Ti3Sn5O16 (No. 5); r2SCAN; mean atomic volume: 11.3 Å^3/atom